Calculations on the reaction Ti-O + HF → Ti-F + H-O of one molecule with one Ti-O bond in amorphous TiO2 (at one 2.17 Å bond picked as typical, with the attacked Ti bonded to 6 O, and the leaving O to 3 Ti at angles of 102° and 112° to the bond, before the molecule comes) with r2SCAN+rVV10 (remark: a learned potential made the glass) yield a Bader charge on the attacked Ti atom of 2.33 e and a Bader charge of the leaving oxygen of -1.22 e.
With r2SCAN+rVV10, we obtain for the reaction Ti-O + H2O → Ti-OH + H-O of one molecule with one Ti-O bond in amorphous SrTiO3 (at one 1.87 Å bond picked as typical, with the attacked Ti bonded to 4 O, and the leaving O to 2 Ti and 2 Sr at angles of 89°, 91° and 136° to the bond, in the product) (remark: a learned potential made the glass; other bonds change too) a Bader charge on the attacked Ti atom of 2.17 e, a Bader charge of the leaving oxygen of -1.32 e, a Bader charge q of the O from the incoming molecule of -1.36 e and an AIM charge on the hydrogen atom being transferred of 0.62 e.